Computed values

Compound; Symmetry; Functional; Result
tetragonal Ba4SnS4F4; I-42m; PBEsol; cell volume per atom 24.4 Å³/atom
Cd3O2S; Cmc21; HSE06; decomposition energy (negative if stable) 26 meV per atom
CsNa2BN2; I4/mmm; r²SCAN; magnetic moment per atom 0.00 μB per atom
tetragonal La2ThO4Te; P4/mmm; HSE06; "calculated minimum direct band gap 2.90 eV; bandgap calculated with spin–orbit coupling (SOC) 2.57 eV; theoretical density 7.59 g/cm³; decomposition energy (negative if stable) 14 meV per atom"